Simulation summary

With r2SCAN meta-GGA, we obtain for La3Au2Ge4 [C2/m] a C11 of 138 GPa, a C12 of 58.9 GPa, a C13 of 50.7 GPa, a C22 of 159 GPa, a C23 of 60.6 GPa and a C33 of 144 GPa.

Calculations on Mg(VO)₂(PO₄)₂ [C2/m] with r2SCAN+U yield a C46 of 16.3 GPa.

Calculations on calcium yttrium copper selenide (CaYCuSe₃) [P2₁/m] with r2SCAN meta-GGA yield a C46 of 2.2 GPa.

Calculations on titanium tantalum aluminum nitride (TiTaAlN) [P6̄m2] with r2SCAN meta-GGA yield a C11 of 332 GPa, a C12 of 141 GPa, a C13 of 117 GPa, a C33 of 350 GPa and a C44 of 144 GPa.

Calculations on α-MnMoO4-type CrVO₄ with r2SCAN+U yield a C44 of 49.1 GPa, a C55 of 44.6 GPa, a C66 of 97.4 GPa, a C15 of -9.9 GPa, a C25 of -7.9 GPa and a C35 of -9.7 GPa.

Calculations on La₂Pt₄Zn₃Al intermetallic [P4̄m2] with r2SCAN meta-GGA yield a C11 of 150 GPa, a C12 of 95.7 GPa, a C13 of 112 GPa, a C33 of 165 GPa, a C44 of 34.5 GPa and a C66 of 20.5 GPa.

Calculations on AgZn₈Ga₂ intermetallic [C2/m] with r2SCAN meta-GGA yield a C11 of 184 GPa, a C12 of 60.3 GPa, a C13 of 66.1 GPa, a C22 of 114 GPa, a C23 of 60.9 GPa and a C33 of 84.5 GPa.

Calculations on magnesium phosphide (MgP₂) [Pna2₁] with r2SCAN meta-GGA yield a C11 of 95.9 GPa, a C12 of 43.0 GPa, a C13 of 44.4 GPa, a C22 of 81.5 GPa, a C23 of 47.5 GPa and a C33 of 81.6 GPa.

With r2SCAN meta-GGA, we obtain for Cr₂Rh intermetallic [Fd3̄m] a C11 of 415 GPa, a C12 of 199 GPa and a C44 of 146 GPa.

Calculations on cesium actinium sulfide (CsAcS₂) [R3̄m] with r2SCAN+rVV10 yield a C11 of 71.9 GPa, a C12 of 23.1 GPa, a C13 of 24.2 GPa, a C33 of 60.1 GPa, a C44 of 20.6 GPa and a C14 of 8.2 GPa.

Calculations on Zn₂InBi₂ intermetallic [I4/mmm] with r2SCAN+rVV10 yield a C11 of 52.1 GPa, a C12 of 35.4 GPa, a C13 of 24.4 GPa, a C33 of 59.5 GPa, a C44 of 16.1 GPa and a C66 of 3.0 GPa.

Calculations on barium indium molybdenum oxide (Ba₃In₂MoO₉) [P3̄m1] with r2SCAN meta-GGA yield a C11 of 240 GPa, a C12 of 91.0 GPa, a C13 of 88.4 GPa, a C33 of 251 GPa, a C44 of 73.9 GPa and a C14 of 1.5 GPa.

With r2SCAN meta-GGA, we obtain for Ti₃O₃N₂ [Cm] a C44 of 130 GPa, a C55 of 88.0 GPa, a C66 of 54.3 GPa, a C15 of 7.2 GPa, a C25 of 3.3 GPa and a C35 of -1.3 GPa.

Calculations on calcium lanthanum selenide (CaLa₃Se₄) [Cmmm] with r2SCAN+rVV10 yield a C11 of 118 GPa, a C12 of 18.8 GPa, a C13 of 73.3 GPa, a C22 of 173 GPa, a C23 of 17.9 GPa and a C33 of 117 GPa.

With r2SCAN meta-GGA, we obtain for titanium iridium germanide (Ti₄Ir₇Ge₆) [Im3̄m] a C11 of 359 GPa, a C12 of 151 GPa and a C44 of 91.1 GPa.

Calculations on yttrium zirconium phosphide (Y₄ZrP₅) [I4/mmm] with r2SCAN meta-GGA yield a C11 of 187 GPa, a C12 of 77.9 GPa, a C13 of 31.5 GPa, a C33 of 232 GPa, a C44 of 55.4 GPa and a C66 of 99.2 GPa.